Computed values

Formula & Space group & Functional & Bulk modulus [GPa] \\
\hline
tetragonal ordered Zr$_{2}$Sn$_{0.125}$Si$_{0.875}$ & I422 & r2SCAN & 128 \\
cubic CuSn$_{4}$S$_{8}$ & F$\bar{4}$3m & r²SCAN+rVV10 & 62 \\
Gd2Pd2In & P4/mbm & r2SCAN & 89 \\
hexagonal LaPdCu & P$\bar{6}$2m & r2SCAN & 81 \\